Computed values

Compound & System & Method & Remark & Result \\
\hline
Mn adatom on a freestanding 2H-MoS2 monolayer & - & rev-vdW-DF2 & its spin or shape changed in this method; not checked against measurements & binding energy of the free neutral atom to the sheet (positive if bound) 0.99 eV \\
amorphous In-Ga-Zn oxide (In:Ga:Zn = 2:1:3) & O atom (bonded to 2 In and 2 Zn; 3.37 Å from the defect) at an O vacancy holding two H (charge +2; as one H on metal and a hydroxyl; the missing O was bonded to 4 In; nearest metals In at 2.2 Å, In at 2.2 Å, In at 2.5 Å, Zn at 3.0 Å and In at 3.1 Å) & DFT-r2SCAN & not checked against measurements; a learned potential made the glass; includes a lasting rearrangement of the glass; without the cell's charged background, about 0.2 eV higher per unit of positive charge; with the core hole its sign may differ & initial-state O 1s binding-energy shift (relative to its element's mean in the defect-free film) 0.00 eV; initial-state O 1s binding-energy shift (relative to the same atom without the defect) 0.13 eV \\
the reaction Si(CH3)3(N(C(CH3)(NCH3))(CH3))* → Si(CH3)2(N(C(CH3)(NCH3))(CH3))* + CH3* on Co(0001) & - & RPBE//rev-vdW-DF2 & - & energy of the transition state relative to the gas-phase reactant 2.28 eV \\
reaction CO* → C* + O* on Al-terminated γ-TiAl(110) precovered with 17.5 Al per nm² & 1.37 nm² surface supercell & r²SCAN+rVV10//rev-vdW-DF2 & the same calculation in rev-vdW-DF2 missed its lab check on clean surfaces' barriers; the slab's lower magnetic state isn't used & activation barrier from the adsorbed reactant 0.08 eV; reverse activation barrier from the separately adsorbed products 1.90 eV; energy of the transition state relative to the gas-phase reactant -0.62 eV; energy of the transition state less that on the clean surface, both relative to the gas 0.69 eV \\
antipolar Pbca-ZrO2 with 6.25% of the host cations replaced by aluminum and 6.25% by tantalum & in-plane cell vectors of the polar phase's (001) plane scaled by 0% biaxial strain, own orientation of lowest energy, one special quasi-random Zr28Al2Ta2O64 cell & DFT (LDA) & not checked against measurements & calculated band gap (counting any defect levels) 3.56 eV \\
the aqueous cleavage of the Al-O bond of Al(OH)2(H2O)-OSi(OH)3 (a cluster model of a silicate of Al) by HBr & 3 further explicit waters, etchant at 1 mol/L, its parts already together, a path on which the metal first binds the new group & ωB97M-V/SMD//B3LYP-D4 & this method missed its lab check; the change with temperature is unreliable; the metal has fewer neighbors than in many solids, so may react far more easily than its film; the metal may hold too few waters; ωB97M-V's barriers on metals are below measured ones; forms with a further bridge, which can be much lower, were left out & Gibbs energy barrier at 80 °C (largest rise from the reactants or any minimum reached first) 68.8 kJ/mol; log10 of the Eyring rate per bond in s⁻¹ (80 °C, 1 mol/L of preassociated etchant) 2.7 \\
N2H4(ads) → NH2NH(ads) + H(ads) on Ir(111) at a CH2CHCH2 precoverage of 2.9 nm⁻² & 1.03 nm² surface supercell & harmonic transition-state theory on r²SCAN+rVV10//rev-vdW-DF2 & the same calculation in rev-vdW-DF2 missed its lab check on clean surfaces' barriers; any barrier to entering the layer is left out & log10 of the reaction probability per collision from the gas (300 °C, if the layer doesn't block it) 0.0 \\
aqueous cleavage of the Si-H bond of SiH2(CH3)-H (a cluster model of hydrogen-rich SiC or SiCO) by F⁻ & explicit solvation by 3 further H2O, 1 mol dm⁻³ etchant, associative mechanism as an alternative to the lowest route found & ωB97M-V/SMD//B3LYP-D4 & this method missed its lab check; rough, as a constrained structure stands in for a saddle & Gibbs energy barrier at 25 °C (largest rise from the reactants or any minimum reached first) 111.1 kJ/mol \\
post-reaction complex of the gas-phase protolysis WH(O)F3 + H2 → WH2(O)F2 + HF & multiplicity = 1 & ωB97X-D3(BJ) & - & H-F distance (bond that the reaction forms) 0.94 Å; H-F Mayer bond order (bond that the reaction forms) 0.93 \\
paraguanajuatite (dibismuth triselenide) & substitutional arsenic on the bismuth site & DD-RSH-CAM & - & distance from the As atom to its nearest neighbour, Se (charge 0) 2.49 Å; displacement of the As atom from the lattice site (charge 0) 0.09 Å \\
a (111) superlattice of perovskite BaTiO3 and BaSnO3 & 3 and 1 cation planes in turn, stress-free, space group C2, pseudocubic axes a ≤ b ≤ c & r²SCAN+rVV10 & this method missed its lab check; functionals disagree on whether it's polar; the cell is polar, so this may be a frozen ferroelectric's response & soft-mode frequency along a 46 cm-1; soft-mode frequency along b 46 cm-1; soft-mode frequency along c 46 cm-1; soft-mode share of the ionic permittivity along a 0.96; soft-mode share of the ionic permittivity along b 0.39; soft-mode share of the ionic permittivity along c 0.39 \\
amorphous In-Ga-Zn oxide (In:Ga:Zn = 2:1:2) & O atom (bonded to 2 In and 1 Ga; 3.39 Å from the defect) at an O vacancy holding two H (charge +2; as one H on metal and a hydroxyl; the missing O was bonded to 1 In, 1 Ga and 1 Zn; nearest metals Ga at 1.7 Å, In at 2.3 Å, Zn at 2.4 Å, In at 3.3 Å and Zn at 3.4 Å) & HSE06 on r²SCAN geometries & such values missed their lab check; a learned potential made the glass & quadrupole coupling C_Q of ¹⁷O 4.96 MHz \\